First-principles data

formula; case; method; remark; thermochemical threshold at 0 K [eV]
the gas-phase dissociative electron attachment e⁻ + SeCl(NEtMe) → SeCl + NEtMe⁻; -; ωB97M-V//ωB97X-D3(BJ); not checked against measurements; 1.70
gas-phase dissociative electron attachment e⁻ + Zr(NMe2)2(OH)2 → Zr(NMe2)(OH)2 + NMe2⁻; -; PBE0-D3(BJ)//ωB97X-D3(BJ); not checked against measurements; 3.13
reaction WOCl₄(C₂H₄)(g) + e⁻ → WOCl₃(C₂H₄)⁻(g) + Cl(g); -; B2GP-PLYP-D3(BJ)//ωB97X-D3(BJ); not checked against measurements; -0.53
reaction ScHCl₂(g) + e⁻ → ScCl₂⁻(g) + H(g); -; CCSD(T)//ωB97X-D3(BJ); "not checked against measurements; spin-contaminated"; 1.51
gas-phase dissociative ionization e⁻ + MoMeF4 → MoF4 + CH3⁺ + 2 e⁻; -; PBE0-D3(BJ)//ωB97X-D3(BJ); not checked against measurements; 11.81
the gas-phase dissociative electron attachment e⁻ + SbCl2(OEt) → SbCl2⁻ + OEt; -; ωB97M-V//ωB97X-D3(BJ); "not checked against measurements; a ground state's spin is unsure; a structure keeps a stray imaginary mode"; 1.16
electron-impact fragmentation of TaCl₂(NH₂) gas into the positive ion TaCl₂⁺ and the negative ion NH₂⁻; -; B2GP-PLYP-D3(BJ)//ωB97X-D3(BJ); "not checked against measurements; a ground state's spin is unsure"; 11.54
gas-phase EI fragmentation Au(NH₃) + e⁻ → [NH₃]⁺ + Au + 2e⁻; -; ωB97M-V//ωB97X-D3(BJ); not checked against measurements; 10.58
gas-phase electron-impact dissociative ionization e + ZnCl₂(C₂H₄) → ZnCl₂⁺ + C₂H₄ + 2e; -; B2GP-PLYP-D3(BJ)//ωB97X-D3(BJ); not checked against measurements; 12.03
the gas-phase dissociative ionization e⁻ + IrCl2(NH2) → IrCl2⁺ + NH2 + 2 e⁻; -; PBE0-D3(BJ)//ωB97X-D3(BJ); not checked against measurements; 12.47
the gas-phase ion-pair formation e⁻ + WF4(NH2) → WF3(NH2)⁺ + F⁻ + e⁻; -; r²SCAN-D4//ωB97X-D3(BJ); not checked against measurements; 9.78
the gas-phase dissociative ionization e⁻ + SiH2=NH → SiH2⁺ + NH + 2 e⁻; parent molecule: silanimine; ωB97M-V//ωB97X-D3(BJ); not checked against measurements; 13.61
gas-phase electron–SiH₃Br collision process yielding the SiH₃⁺ fragment ion, a neutral Br atom and 2 free electrons; -; r²SCAN-D4//ωB97X-D3(BJ); not checked against measurements; 12.18
Ir(CO)₃ + H⁻ channel of DEA to gaseous IrH(CO)₃; -; PBE0-D3(BJ)//ωB97X-D3(BJ); not checked against measurements; 2.66
gas-phase dissociative electron attachment e⁻ + SiF3(OEt) → SiF3⁻ + OEt; -; ωB97M-V//ωB97X-D3(BJ); "not checked against measurements; a structure keeps a stray imaginary mode"; 2.84
gas-phase dissociative ionization e⁻ + ReO2(NMe2) → ReO2 + NMe2⁺ + 2 e⁻; -; r²SCAN-D4//ωB97X-D3(BJ); "not checked against measurements; a ground state's spin is unsure; the ion is taken intact, though it has a lower isomer"; 12.95